First-principles data

clean m-HfO2(-111), O atom (bonded to Mo) of intact adsorbed MoO2Cl2, coverage = 0.76/nm2 | PBEsol ΔSCF on r²SCAN+rVV10 geometries (remark: its lab check passed, but had no case like this) | O 1s binding energy (referenced to the vacuum level of the adsorbate-free surface, calibrated to one measured line): 536.22 eV | O 1s CLS relative to the substrate component: 0.57 eV
decomposition of C2H5* into CH3CH* and H* over the Mo/Si-terminated (110) facet of MoSi2 in its tetragonal phase | RPBE//rev-vdW-DF2 (remark: not checked against measurements) | ΔE of reaction with adsorbates at infinite separation: 0.10 eV
B3-type AlN:Zr with cation-site occupancies of 12.5% Zr and 4.17% compensating vacancies, fully relaxed, single Al40Zr6N48 SQS | HSE06 on r²SCAN+rVV10 geometries (remark: not checked against measurements) | total energy difference with respect to the wurtzite phase: 92.0 meV per formula unit
W substituting for Ni at the Σ3 (111)[1-10] symmetric tilt grain boundary in NiAl with the CsCl structure, 1 solute atom per 0.57 nm² | DFT-PBEsol (remark: not checked against measurements) | minimum segregation energy over all sites, relative to a substitutional site in bulk NiAl (negative if bound): -0.50 eV